Computed values

| crystal | symmetry | case | method | remark | result |
|---|---|---|---|---|---|
| SiH adsorbed on PtSi(011) with Si termination (axes b < a < c) | - | periodic surface cell of 1.58 square nanometres | r2SCAN+rVV10//rev-vdW-DF2 | not checked against measurements; the surface itself rearranges; a forced packing, past saturation | mean formation energy per adsorbate (12.7 per nm², against SiH4(g) and H2(g)) -0.04 eV |
| otherwise H-saturated Si(111) | - | reaction Ge2H6(g) → Ge2H5* + H* (dissociative adsorption) at two neighbouring top atoms (bare Si and bare Si), 1.15 nm² simulation cell | r2SCAN+rVV10 | - | length of the new Ge-Si bond in the product 2.39 Å; length of the new H-Si bond in the product 1.50 Å |
| uncovered (0001) face of ruthenium | - | O atom (bonded to 3 Ru of the surface) of reacted N2O (split into N2 (on Ru) and O (on Ru)), at a coverage of 0.99/nm² | PBEsol ΔSCF on r2SCAN+rVV10 geometries | other products may be lower | core-level O 1s binding energy (from the Fermi level, calibrated to one measured line) 530.66 eV |
| GaInO$_{4}$Zn | R3m, rhombohedral | interstitial F atom, ordered model, q = -1 | HSE06 | its small supercell probably lowers the symmetry | distance from F to Ga (the 3 nearest Ga) 1.97 Å; stretching force constant between F and Ga (the 3 nearest Ga) 4.9 eV/Å²; distance from F to O (the 3 nearest O) 2.23 Å; stretching force constant between F and O (the 3 nearest O) 8.7 eV/Å²; distance from F to O (the 4th to 6th nearest O) 2.42 Å; stretching force constant between F and O (the 4th to 6th nearest O) 4.4 eV/Å² |
| gaseous Te(iPr)2 | - | name: diisopropyltellurium | r2SCAN-D4//ωB97X-D3(BJ) | not checked against measurements | vertical ionization energy 7.38 eV; adiabatic ionization energy 7.32 eV |
| (11-20) 180° domain boundary of R3c LiNb$_{0.636}$Ta$_{0.364}$O$_{3}$ | - | the Y wall, one random arrangement of 220 sites | r2SCAN+rVV10 | - | lattice constant a (of a single domain) 5.116 Å; lattice constant c (of a single domain) 13.81 Å |
| S-covered Ni(100) at a coverage of 4.2 S atoms/nm², starting from the clean surface | - | reaction H2S(g) → S(surface) + H2(g), in-plane supercell area: 0.96 nm2 | rev-vdW-DF2//r2SCAN+rVV10 | r2SCAN+rVV10 missed its lab check; its electronic state is in doubt | mean reaction energy (from zero up to this coverage) -2.78 eV |
| gas-phase reaction PH2(OH) → PH + H2O | - | - | transition-state theory on ωB97M(2)//PBE0-D3(BJ) | not checked against measurements; the products need a change of spin | log10 of the high-pressure rate constant in s⁻¹ (200 °C) -16.9; log10 of the high-pressure rate constant in s⁻¹ (300 °C) -11.6; log10 of the high-pressure rate constant in s⁻¹ (400 °C) -7.8 |